Computed values

dissociation of adsorbed CH3Cl into adsorbed CH3 and Cl on Mo(111)
functional: r²SCAN+rVV10//rev-vdW-DF2
remark: the same calculation in rev-vdW-DF2 missed its lab check
E_a from the adsorbed reactant: 0.23 eV
TS energy vs. gas-phase reactant: -0.47 eV

reaction cymene* → cyclo[C(C(CH3)2)CHCHC(CH3)CHCH]* + H* on Ru(0001), cymene: p-cymene
functional: rev-vdW-DF2
remark: this method missed its lab check
E_a from the adsorbed reactant: 0.11 eV
TS energy vs. gas-phase reactant: -2.64 eV